{"compound": "baddeleyite-type HfO2", "system": "H-La pair (H_i–La_Hf), net spin 2 μB at charge +2 and 1 μB at charge +1", "method": "hybrid DFT (HSE06)", "remark": "the same atoms are lower as another defect; such values missed their lab check", "effective mode energy in charge state +2, one-dimensional +2/+1 configuration coordinate [meV]": 25, "lattice relaxation energy in charge state +1, starting from the relaxed structure of charge state +2 [eV]": 1.28, "Huang–Rhys factor in charge state +1, starting from the geometry of charge state +2": 39, "effective mode energy in charge state +1, one-dimensional +2/+1 configuration coordinate [meV]": 28, "full width at half maximum of the emission band at 0 K for electron capture at charge +2 [eV]": 0.54}